Computed values

melt-quenched amorphous O$_{71.43}$Ta$_{28.57}$, Sb$_{\mathrm{Ta}}$ defect, averaged over sites, E$_F$ = E$_{VBM}$, chemical potentials from rhombohedral Sb and bcc Ta / DFT (r2SCAN) (remark: the same calculation in HSE06 failed its lab check; a learned potential made the glass) / formation energy of the +1 charge state 5.92 eV / formation energy of the 0 charge state 6.10 eV / formation energy of the -1 charge state 9.05 eV / formation energy of the -2 charge state 10.86 eV
amorphous HfSiO4, interstitial Pt, mean over sites, Fermi level at the valence band's top, against fcc Pt / DFT (r2SCAN) (remark: the same calculation in HSE06 failed its lab check; a learned potential made the glass) / formation energy of the +3 charge state -0.31 eV / formation energy of the +2 charge state -0.57 eV / formation energy of the +1 charge state 0.96 eV / formation energy of the 0 charge state 2.57 eV / formation energy of the -1 charge state 6.09 eV
melt-quenched amorphous O$_{66.67}$Si$_{33.33}$, Co$_{\mathrm{Si}}$ defect, Δμ_Co = 0 (fcc Co), Δμ_Si = 0 (elemental Si), E$_F$ − E$_{VBM}$ = 0, site average / DFT (r2SCAN) (remark: the same calculation in HSE06 failed its lab check; a learned potential made the glass) / formation energy of the +1 charge state 7.35 eV / formation energy of the 0 charge state 7.28 eV / formation energy of the -1 charge state 9.77 eV / formation energy of the -2 charge state 14.90 eV
melt-quenched amorphous O$_{66.67}$Sn$_{33.33}$, Ta$_{\mathrm{Sn}}$ defect, averaged over sites, E$_F$ = E$_{VBM}$, μ_Ta from bcc Ta, μ_Sn from grey Sn / DFT (r2SCAN) (remark: the same calculation in HSE06 failed its lab check; a learned potential made the glass) / formation energy of the +1 charge state -6.17 eV
melt-quenched amorphous O$_{60}$In$_{40}$, W$_{\mathrm{In}}$ defect, site average, Fermi energy at the valence-band edge, relative to body-centred cubic tungsten and tetragonal indium / DFT (r2SCAN) (remark: the same calculation in HSE06 failed its lab check; a learned potential made the glass) / formation energy of the +3 charge state -5.48 eV
amorphous Al2O3, Zn on Al's site, mean over sites, Fermi level at the valence band's top, against hcp Zn and fcc Al / DFT (r2SCAN) (remark: the same calculation in HSE06 failed its lab check; a learned potential made the glass) / formation energy of the 0 charge state 5.90 eV / formation energy of the -1 charge state 6.23 eV
melt-quenched amorphous O$_{63.64}$Zr$_{18.18}$Al$_{18.18}$, W$_{\mathrm{Zr}}$ defect, averaged across sites, E$_F$ - E$_{VBM}$ = 0 eV, reservoirs: bcc W metal and ω-Zr metal / DFT (r2SCAN) (remark: the same calculation in HSE06 failed its lab check; a learned potential made the glass) / formation energy of the +2 charge state 0.95 eV / formation energy of the +1 charge state 3.19 eV / formation energy of the 0 charge state 6.09 eV / formation energy of the -1 charge state 9.66 eV
melt-quenched amorphous O$_{60}$La$_{40}$, N$_{\mathrm{i}}$ defect, mean of the individual site values, E$_F$ at the valence band top, Δμ = 0 relative to the N$_2$ molecule / hybrid DFT (HSE06) (remark: this method failed its lab check; a learned potential made the glass) / formation energy of the +1 charge state 0.60 eV / formation energy of the 0 charge state 2.71 eV / formation energy of the -1 charge state 5.07 eV / formation energy of the -2 charge state 8.21 eV / formation energy of the -3 charge state 10.63 eV